1. lapieite (CuNiS3Sb), (010) face, 11.1 Å film: r2SCAN+rVV10 surface energy 0.84 J/m²
2. AuCuPd3 (001) surface [C2/c], 4.5 Å film: MS-PBEl (remark: doubtful: it includes the strain energy of another functional's geometry) surface energy 1.35 J/m²
3. Ge2NdRu2 (100) surface [I4/mmm], 4.2 Å film: MACE-MPA-0 (machine-learned potential) surface energy 1.54 J/m²
4. NiPt5 (10-10) surface [P-62m], 16.3 Å film: HISS (remark: doubtful: it includes the strain energy of another functional's geometry) surface energy 1.80 J/m²
5. Sr2PdIn2 [C2/m], (001) surface, 11.0 Å film: r2SCAN surface energy 0.66 J/m²
6. Cu6Pt5Zn (001) surface [Immm], 11.4 Å film: HSE06 (remark: doubtful: it includes the strain energy of another functional's geometry) surface energy 1.75 J/m²
7. MnFe3 [P63/mmc], (0001) surface, 5.8 Å film: r2SCAN surface energy 2.06 J/m²
8. AgCo2 (10-10) surface [P-3m1], 4.5 Å film: EAM (force field) surface energy 1.40 J/m²